- Nb4GeB2P in P-6m2, No. 187: r²SCAN plasma frequency 3.64 eV, vF,rms 4.42 ×10⁵ m/s, figure of merit ρ0λ 18.3 ×10⁻¹⁶ Ω m², smallest intraband plasma frequency 2.75 eV, largest principal plasma frequency 4.96 eV, ρλ product along the best axis 11.3 ×10⁻¹⁶ Ω m²
- BaRh2Si2 in Fddd, No. 70: r²SCAN plasma frequency 3.60 eV, vF,rms 4.31 ×10⁵ m/s, figure of merit ρ0λ 17.9 ×10⁻¹⁶ Ω m², smallest intraband plasma frequency 2.34 eV, largest principal plasma frequency 4.15 eV, ρλ product along the best axis 14.0 ×10⁻¹⁶ Ω m²
- BaAu in Cmcm, No. 63: r²SCAN plasma frequency 4.18 eV, vF,rms 5.52 ×10⁵ m/s, figure of merit ρ0λ 16.2 ×10⁻¹⁶ Ω m², smallest intraband plasma frequency 3.29 eV, largest principal plasma frequency 5.09 eV, ρλ product along the best axis 11.3 ×10⁻¹⁶ Ω m²
- Ba2Cd3Bi4 in Cmce, No. 64: r2SCAN+rVV10 plasma frequency 2.85 eV, vF,rms 5.38 ×10⁵ m/s, figure of merit ρ0λ 39.5 ×10⁻¹⁶ Ω m², smallest intraband plasma frequency 1.30 eV, largest principal plasma frequency 4.43 eV, ρλ product along the best axis 19.3 ×10⁻¹⁶ Ω m²
- KEuAg2Te4 in P4mm, No. 99: r2SCAN+rVV10 plasma frequency 3.87 eV, vF,rms 5.12 ×10⁵ m/s, figure of merit ρ0λ 31.1 ×10⁻¹⁶ Ω m², smallest intraband plasma frequency 0.17 eV, largest principal plasma frequency 4.73 eV, ρλ product along the best axis 20.9 ×10⁻¹⁶ Ω m²
- Y3ScPt12 in P4/mmm, No. 123: r²SCAN plasma frequency 4.27 eV, vF,rms 3.95 ×10⁵ m/s, figure of merit ρ0λ 12.3 ×10⁻¹⁶ Ω m², smallest intraband plasma frequency 3.76 eV, largest principal plasma frequency 4.51 eV, ρλ product along the best axis 11.1 ×10⁻¹⁶ Ω m²
- Ba2Rh2Cu in Immm: r²SCAN plasma frequency 3.17 eV, vF,rms 3.66 ×10⁵ m/s, figure of merit ρ0λ 20.1 ×10⁻¹⁶ Ω m², smallest intraband plasma frequency 1.85 eV, largest principal plasma frequency 3.75 eV, ρλ product along the best axis 13.5 ×10⁻¹⁶ Ω m²
- Sc8PdCu2 in C2/m, No. 12: r²SCAN plasma frequency 1.30 eV, vF,rms 1.52 ×10⁵ m/s, figure of merit ρ0λ 47.1 ×10⁻¹⁶ Ω m², smallest intraband plasma frequency 1.11 eV, largest principal plasma frequency 1.49 eV, ρλ product along the best axis 34.0 ×10⁻¹⁶ Ω m²
- AgZn2Al6 in C2/c: r²SCAN plasma frequency 6.95 eV, vF,rms 9.58 ×10⁵ m/s, figure of merit ρ0λ 10.4 ×10⁻¹⁶ Ω m², smallest intraband plasma frequency 6.34 eV, largest principal plasma frequency 7.55 eV, ρλ product along the best axis 9.24 ×10⁻¹⁶ Ω m²
- Ba2Co2P2N in C2/m, No. 12: r²SCAN plasma frequency 1.88 eV, vF,rms 3.81 ×10⁵ m/s, figure of merit ρ0λ 54.6 ×10⁻¹⁶ Ω m², smallest intraband plasma frequency 0.82 eV, largest principal plasma frequency 2.74 eV, ρλ product along the best axis 25.2 ×10⁻¹⁶ Ω m²
- Y3Zn9Si2 in Immm, No. 71: r²SCAN plasma frequency 3.83 eV, vF,rms 5.58 ×10⁵ m/s, figure of merit ρ0λ 19.8 ×10⁻¹⁶ Ω m², smallest intraband plasma frequency 3.30 eV, largest principal plasma frequency 4.51 eV, ρλ product along the best axis 14.5 ×10⁻¹⁶ Ω m²
- LaPd2AsP in P4/nmm, No. 129: r²SCAN plasma frequency 3.95 eV, vF,rms 5.89 ×10⁵ m/s, figure of merit ρ0λ 19.4 ×10⁻¹⁶ Ω m², smallest intraband plasma frequency 2.86 eV, largest principal plasma frequency 4.40 eV, ρλ product along the best axis 15.2 ×10⁻¹⁶ Ω m²